Simulation summary

1. LiPa₂Ru₄Sn intermetallic (P4/mmm): DFT-r2SCAN average volume per atom 17.6 Å³/atom
2. Ca3Al2Sb4 (C2/c), (20-1) surface: DFT-r2SCAN (remark: may be polar) γ_surf 0.57 J/m2
3. Cr2Al4SiB2 (Cmmm): DFT-r2SCAN computed energy band gap 0.00 eV
4. HgAsP (Pna2₁), temperature: 300: Boltzmann equation in r2SCAN direction-averaged lattice contribution to the thermal conductivity at room temperature from Boltzmann transport theory at the r2SCAN level 1.09 W/m·K, smallest principal value of the lattice thermal conductivity tensor at room temperature from the Boltzmann transport equation with r²SCAN 0.85 W/m·K, ratio of κL in the most conductive direction to that in the least conductive at room temperature (Boltzmann transport, r²SCAN) 1.59, mean phonon Γ/ω at room temperature (r2SCAN BTE) 2.32 %, fraction of the phonon thermal conductivity carried by interband tunneling at room temperature (r2SCAN BTE) 5.75 %
5. PrZn2 (Imma): DFT-r2SCAN E_f -0.40 eV/atom
6. strontium lanthanum nickel oxide (SrLaNi₂O₆) (Fm3̄m), (110)-oriented surface: DFT-r2SCAN vacuum work function 6.22 eV
7. Au5Si3 (Pnc2): DFT-PBEsol shear modulus G 22 GPa, Young's modulus of elasticity 61 GPa
8. ScTiSbO₆(110) surface (P4₂nm): DFT-r2SCAN valence band maximum below the vacuum level 7.81 eV
9. LiZnPSe₄ (I4̄): r2SCAN+rVV10 shear modulus G 14 GPa, Young's modulus of elasticity 36 GPa
10. AlTi4N5 (R-3m), spin-orbit: if heavy: r2SCAN with the coupling to phonons γ (r2SCAN, with SOC correction if any) 12.54 mJ/(mol K²)
11. NaHf(CN₂)N (Cmme): DFT-HSE06 computed direct gap Eg^dir 2.76 eV
12. BaGe₂As₂ (P4₂mc): DFT-r2SCAN shear modulus G 31 GPa, Young's modulus of elasticity 78 GPa